DFT results

| Formula | System | Functional | Remark | Result |
|---|---|---|---|---|
| an adlayer of NO on Si-terminated TaSi2(10-12) | 1.53 nm² cell | rev-vdW-DF2 | the surface itself rearranges | eΦ at an adsorbate coverage of 7.9 per nm² 6.02 eV; average Bader charge per adsorbate at a coverage of 7.9 nm⁻² -1.86 e |
| 4H-SiC | point defect Va<sub>C</sub>, 4H polytype, charge +1, spin 1/2, on the quasi-cubic site of C, about Cs symmetry, nucleus: Si with 4 C at 1.88 to 1.89 Å, 5.1 Å from the atom with the most spin | DD-PBE0 on HSE06 geometries | the isotropic part lacks core polarization | isotropic hyperfine constant a(²⁹Si) -14.0 MHz; ²⁹Si anisotropic HFCC A<sub>aniso</sub> (A∥ = A<sub>iso</sub> + 2A_aniso) -1.01 MHz |